First-principles data

Zr2ScZn (space group P4mm)
functional: HSE06
calculated band gap: 0.00 eV

RuDySi3 (space group I4mm)
functional: HSE12s
remark: doubtful
electronic density of states near the Fermi level (within about 0.2 eV): 0.306 states/eV per atom

Mg3Si2 (space group P4/mbm)
functional: PET-OMat-S (machine-learned potential)
VRH shear modulus G: 29.77 GPa
polycrystalline Young's modulus (Hill): 76.72 GPa
C11: 105.6 GPa
C12: 56.78 GPa
C13: 31.18 GPa
C33: 99.00 GPa

InSnAu2Sb (space group P3m1)
functional: GGA-PBEsol
C33: 83.61 GPa
C44: 11.54 GPa
direction-averaged Drude plasma frequency: 7.399 eV
bare in-plane plasma frequency ωp,ab: 7.400 eV
unscreened plasma frequency along c: 7.396 eV
mean ρ0 × λ over crystal directions: 10.06 10⁻¹⁶ Ω m²